Computed values

rutile-type ZrO2, F_O, substituted fraction x = 1/16 | DFT (PBE) (remark: doubtful: it includes the strain energy of another functional's geometry) | energy of substitution 0.98 eV
MoReS2Te2 (Imm2), Cl_S (next to 2 Mo and 1 Re), substituted fraction x = 1/8 | DFT (PBEsol) | energy of substitution 0.57 eV
AlBN2 (P-4m2), Zn_Al, substituted fraction x = 1/8 | DFT (PBE) | energy of substitution 3.79 eV
V6GaSi (Pm-3), Ge_Ga, substituted fraction x = 1/4 | PET-OMAD-S (machine-learned potential) | energy of substitution -0.75 eV
In2PO5 (P-1), N_O (site 3 of 5), substituted fraction x = 1/20 | r2SCAN meta-GGA (remark: doubtful: it includes the strain energy of another functional's geometry) | energy of substitution 4.36 eV
ZrSSe (P3m1), I substituting for Se, 1 in 9 | PBE+D3(BJ) | energy of substitution -0.04 eV
Mg2GeSiN4 (Pc), S substituting for N (site 1 of 4), 1 in 16 | PBE+D3 (remark: doubtful: it includes the strain energy of another functional's geometry) | energy of substitution 3.01 eV
ordered Ge0.125Si0.875 (R3m), Al_Ge, substituted fraction x = 1/4 | SevenNet-0 (machine-learned potential) | energy of substitution 0.32 eV
rock-salt SnTe (Fm-3m), Se substituting for Te, 1 in 16 | DFT (PBEsol) | energy of substitution -0.19 eV
SnGe2O6 (C2), Ag_Sn, substituted fraction x = 1/4 | DFT (PBEsol) | energy of substitution 7.29 eV
ordered Al0.25Ga0.75As (Pm-3m), Hg_Al, substituted fraction x = 1/4 | SevenNet-l3i5 (machine-learned potential) | energy of substitution 1.10 eV
Ga2TeSe (P-6m2), As substituting for Te, 1 in 8 | PBE+D3(BJ) | energy of substitution 0.83 eV
ordered MoSe0.5Te1.5 (P3m1), As_Se, substituted fraction x = 1/4 | rev-vdW-DF2 | energy of substitution 1.09 eV
MgZn5O6 (P3m1), P_O (site 2 of 6), substituted fraction x = 1/18 | DFT (PBE) | energy of substitution 4.50 eV
rutile SnO2 (P42/mnm), N_O, substituted fraction x = 1/32 | DFT-LDA (remark: doubtful: it includes the strain energy of another functional's geometry) | energy of substitution 4.33 eV
ZrTi4N5 (C2/m), Pb substituting for Ti (site 2 of 2), 1 in 12 | PET-OMat-S (machine-learned potential) | energy of substitution 8.06 eV
BiIn2SbTe6 (Cm), Pb substituting for In (site 2 of 2), 1 in 6 | PET-OMAD-S (machine-learned potential) (remark: doubtful: it includes the strain energy of another functional's geometry) | energy of substitution 0.21 eV
ordered W0.5Mo0.5N (P63/mmc), Mn_W, substituted fraction x = 1/8 | DFT (PBE) | energy of substitution -0.45 eV
1H-CaAlSi (P-6m2), Sn_Si, substituted fraction x = 1/8 | SevenNet-0 (machine-learned potential) | energy of substitution 0.25 eV
ordered Ga0.25Al0.75As (R3m), Pb_Al (site 3 of 3), substituted fraction x = 1/12 | DFT-LDA | energy of substitution 2.09 eV
Bi3SbTe6, Sn_Bi (site 2 of 3) in a sheet, substituted fraction x = 1/6 | MACE-MPA-0 (machine-learned potential) | energy of substitution 0.06 eV
ordered AlSe0.75S0.25 (P3m1), Cd_Al (site 4 of 4), substituted fraction x = 1/16 | MACE-MPA-0+D3(BJ) (machine-learned potential) | energy of substitution 1.20 eV
WMoSeTe3 (P3m1), P_Se, substituted fraction x = 1/4 | DFT (PBEsol) (remark: doubtful: it includes the strain energy of another functional's geometry) | energy of substitution 1.02 eV
GeSi3C3Sn (P3m1), Ga_Ge, substituted fraction x = 1/4 | SevenNet-0 (machine-learned potential) | energy of substitution 0.07 eV
SnSi2Ge3 (P3m1), In substituting for Sn, 1 in 4 | PET-OMat-S (machine-learned potential) | energy of substitution 0.24 eV
MgSi (P-1), Pb_Mg (site 2 of 3), substituted fraction x = 1/18 | RPBE+D3 (remark: doubtful: it includes the strain energy of another functional's geometry) | energy of substitution 0.91 eV
Y2TaNbO8 (C2), La_Y (site 2 of 2), substituted fraction x = 1/4 | r2SCAN meta-GGA (remark: doubtful) | energy of substitution 0.44 eV
SnPtSe4 (Imma), Fe substituting for Pt, 1 in 4 | PW91 (remark: doubtful: it includes the strain energy of another functional's geometry) | energy of substitution 0.80 eV
Cd2GeSiO6 (R3), Ga substituting for Si, 1 in 4 | DFT (PBEsol) | energy of substitution 4.48 eV
LaB6 (Pm-3m), Zr substituting for La, 1 in 4 | DFT (PBE) (remark: doubtful: it includes the strain energy of another functional's geometry) | energy of substitution 2.87 eV
Se (P3121), Br substituting for Se, 1 in 27 | PBEsol+D3(BJ) (remark: doubtful: it includes the strain energy of another functional's geometry) | energy of substitution 0.31 eV
Sr4As2O (I4/mmm), La_Sr (10-fold site), substituted fraction x = 1/20 | DFT (PBEsol) (remark: doubtful) | energy of substitution 0.48 eV